Simulation summary

Calculations on Mo(N(CH3)2)4* -> Mo(CH3NCH2)(N(CH3)2)3* + H* on Mo(110) with 5.7×10¹⁴ CH3 cm⁻² preadsorbed (supercell area of 1.75 nm²) with r2SCAN+rVV10//rev-vdW-DF2 (remark: the same calculation in rev-vdW-DF2 missed its lab check on clean surfaces' barriers) yield an E_a from the adsorbed reactant of 0.28 eV and a change in transition-state energy from the clean surface, with both energies relative to the gas of 3.44 eV.